DFT results

compound  system  method  remark  log10[k(250 °C)/s⁻¹] for the adsorbed precursor state reacting
(101) face of α-cristobalite (SiO2) bearing 4.9 chlorine atoms per square nanometer  reaction aniline → NHPh* + H* (by N-H scission, opening one of the surface's Si-O bonds), supercell area 1.63 nm², p_gas = 10 Pa  transition-state theory on HSE06-D3(BJ)//r²SCAN+rVV10  r2SCAN+rVV10 missed its lab check on sticking probabilities; with estimated vibrations  -6.1